Simulation summary

Compound & Space group & System & Functional & Electron affinity [eV] \\
\hline
tetragonal AuNaC2 & P4/mmm & (110) surface, 13.1 Å film & hybrid DFT (HSE06) & 3.8 \\